Computed values

MgAg2SiSe4 (space group I-42m)
functional: DFT-PBEsol
remark: doubtful
hole effective mass (harmonic mean over directions): 0.278 m_e

BeSe₂ (beryllium selenide) (space group Pa-3)
functional: DFT-PBEsol
lowest zone-center optical phonon frequency (negative if imaginary): 119.1 cm⁻¹
birefringence n_∥ − n_⊥ relative to the optic axis: 0.000